Calculated properties

When LiFe₂SbO₆ (space group Cmc2₁, #36) is calculated with r2SCAN+U, the theoretical density is 5.28 g/cc and the energy relative to the most stable decomposition products is 102 meV/atom.
When PdGa₂O₃ (space group Cm, #8) is calculated with r2SCAN, the theoretical density is 7.16 g/cc, the energy relative to the most stable decomposition products is 67 meV/atom, the cohesive energy E_c is 4.72 eV per atom and the electronic DOS g(E_F) is 0.20 per eV per atom.
When AgAsSe3 (space group Cmce) is calculated with r2SCAN+rVV10, the theoretical density is 5.29 g/cc, the energy relative to the most stable decomposition products is 44 meV/atom and the cohesive energy E_c is 2.94 eV per atom.
When Mn2Pd2ZnGa (space group P4/mmm) is calculated with r2SCAN, the theoretical density is 8.78 g/cc, the energy relative to the most stable decomposition products is 47 meV/atom, the cohesive energy E_c is 3.58 eV per atom and the electronic DOS g(E_F) is 0.41 per eV per atom.
Measurements on In2S3 (I41/amd) find a density of 4.63 g/cm³ and a cohesive energy of 3.45 eV per atom (heats of formation). We ran r2SCAN on indium sulfide (space group R3̄, #148) and found that its theoretical density is 4.69 g/cc and its cohesive energy E_c is 3.44 eV per atom.
We ran PBEsol on Ni₃Pd₄Ga (space group Im3̄m, #229) and found that its theoretical density is 10.83 g/cc, its energy relative to the most stable decomposition products is 97 meV/atom and its electronic DOS g(E_F) is 1.20 per eV per atom.
We ran r2SCAN on Ca₄SnBi₄ (space group Pc, #7) and found that its theoretical density is 6.11 g/cc, its energy relative to the most stable decomposition products is 81 meV/atom and its cohesive energy E_c is 3.06 eV per atom.
When CuSc₃O₆ (space group C2/m, #12) is calculated with r2SCAN, the theoretical density is 4.29 g/cc, the energy relative to the most stable decomposition products is 45 meV/atom and the cohesive energy E_c is 6.31 eV per atom.
When Y₂Sc₃Ni₃ (space group C2/m, #12) is calculated with r2SCAN, the theoretical density is 5.00 g/cc, the energy relative to the most stable decomposition products is 82 meV/atom, the cohesive energy E_c is 4.55 eV per atom and the electronic DOS g(E_F) is 0.89 per eV per atom.
We ran r2SCAN on Ti₂W₁₃Fe (space group R3̄m, #166) and found that its theoretical density is 16.89 g/cc, its energy relative to the most stable decomposition products is 75 meV/atom, its cohesive energy E_c is 7.35 eV per atom and its electronic DOS g(E_F) is 0.59 per eV per atom.
We ran r2SCAN+rVV10 on ZnInSbTe (space group R3m, #160) and found that its theoretical density is 5.67 g/cc, its energy relative to the most stable decomposition products is 106 meV/atom, its cohesive energy E_c is 2.67 eV per atom and its electronic DOS g(E_F) is 0.02 per eV per atom.
When SrScCoRuAg (space group Cmcm, #63) is calculated with r2SCAN, the theoretical density is 6.44 g/cc, the energy relative to the most stable decomposition products is 267 meV/atom, the cohesive energy E_c is 4.02 eV per atom and the electronic DOS g(E_F) is 0.56 per eV per atom.
When Pt₃P₇ (space group Pc, #7) is calculated with r2SCAN+rVV10, the theoretical density is 8.24 g/cc, the energy relative to the most stable decomposition products is 20 meV/atom and the cohesive energy E_c is 5.02 eV per atom.
When TiNb₄Te₂S₆ (space group Cmce, #64) is calculated with r2SCAN, the theoretical density is 5.64 g/cc, the energy relative to the most stable decomposition products is 41 meV/atom, the cohesive energy E_c is 5.26 eV per atom and the electronic DOS g(E_F) is 0.34 per eV per atom.
When ZrTiGe2N5 (space group P-6m2) is calculated with r2SCAN, the theoretical density is 5.48 g/cc, the energy relative to the most stable decomposition products is 220 meV/atom, the cohesive energy E_c is 5.45 eV per atom and the electronic DOS g(E_F) is 0.31 per eV per atom.
We ran r2SCAN on Ge₂C (space group P4₂/ncm, #138) and found that its theoretical density is 5.49 g/cc, its energy relative to the most stable decomposition products is 399 meV/atom and its cohesive energy E_c is 4.73 eV per atom.
When Mg₂AsN₃ (space group Cmc2₁, #36) is calculated with r2SCAN, the theoretical density is 3.83 g/cc, the energy relative to the most stable decomposition products is -139 meV/atom and the cohesive energy E_c is 4.10 eV per atom.
When Cu₂ZrRuO₆ (space group P2/m, #10) is calculated with r2SCAN, the theoretical density is 5.76 g/cc, the energy relative to the most stable decomposition products is 163 meV/atom, the cohesive energy E_c is 5.31 eV per atom and the electronic DOS g(E_F) is 0.35 per eV per atom.
We ran r2SCAN on CaZn₂CoTe₄ (space group Cm, #8) and found that its theoretical density is 5.60 g/cc, its energy relative to the most stable decomposition products is 83 meV/atom, its cohesive energy E_c is 3.07 eV per atom and its electronic DOS g(E_F) is 0.15 per eV per atom.
When Cr₂Mn₄GeSiC₂ (space group Amm2, #38) is calculated with r2SCAN, the theoretical density is 6.42 g/cc, the energy relative to the most stable decomposition products is 13 meV/atom, the cohesive energy E_c is 4.52 eV per atom and the electronic DOS g(E_F) is 0.36 per eV per atom.
When W₄B (space group Imm2, #44) is calculated with r2SCAN, the theoretical density is 17.89 g/cc, the energy relative to the most stable decomposition products is 39 meV/atom, the cohesive energy E_c is 7.73 eV per atom and the electronic DOS g(E_F) is 0.37 per eV per atom.
When LaVO3 (space group Pnma) is calculated with r2SCAN+U, the theoretical density is 6.50 g/cc and the energy relative to the most stable decomposition products is -64 meV/atom.
When nickel phosphate (space group Cmce, #64) is calculated with r2SCAN+U, the theoretical density is 4.83 g/cc and the energy relative to the most stable decomposition products is 23 meV/atom.
We ran r2SCAN on NbNiSi (space group Cmcm, #63) and found that its theoretical density is 7.64 g/cc, its energy relative to the most stable decomposition products is 68 meV/atom, its cohesive energy E_c is 5.94 eV per atom and its electronic DOS g(E_F) is 0.49 per eV per atom.